First-principles data

Formula, Space group, Method, Hole effective mass m_h* harmonically averaged over directions [m_e]
LuTaO4, Cmc21, PBEsol, 1.846